Formula & Space group & Case & Functional & Remark & Result \\
\hline
the Ru vacancy on hcp Ru(10-12) & - & ideal cut, lowest-energy termination & RPBE + transition-state theory with r²SCAN vibrations & the same calculation in r2SCAN missed its lab check on pure metals' adatoms & log10 of the defect's own diffusion coefficient in cm²/s at 300 °C (along [010]) -12.0; log10 of the surface mass-transport diffusivity δD in cm³/s at 100 °C (along [010]) -35.1; log10 of the surface mass-transport diffusivity δD in cm³/s at 300 °C (along [010]) -26.4; log10 of the surface mass-transport diffusivity δD in cm³/s at 400 °C (along [010]) -24.0 \\
CoSi & P2₁3, no. 198 & V_Co–V_Si complex & PBEsol + transition-state theory with r²SCAN vibrations & the same calculation in r2SCAN missed its lab check on diffusion in compounds; a lower path may exist & log10 of the defect's own diffusion coefficient in cm²/s at 300 °C -15.3 \\